Task: estimate the transition-state theory on ωB97M-V//r²SCAN+rVV10 result for the reaction O-H* + Si2Cl6 → O-Si(SiCl3)Cl2* + HCl at a full inhibitor layer of (dimethylamino)trimethylsilane (bound by SiMe3(NMe2) + H* → SiC3H9* + C2H7N; 2.8 per nm²), less one molecule per cell, on amorphous SiO2 with 4.1 OH per nm² (1.45 nm² cell, gas at 10 Pa) (remark: not checked against measurements; one patch of a glass that a learned potential made; the slab has a lower form; with estimated vibrations).
Answer: Arrhenius activation energy referenced to the adsorbed state at 400 °C 1.23 eV, log10 k$_{fwd}$ (k$_{fwd}$ in s⁻¹, adsorbed reactant) at 400 °C 2.5, log10(k_−1/s⁻¹) for the reverse step at 400 °C 3.9 and log10 of the reaction probability per impingement at T = 400 °C -10.6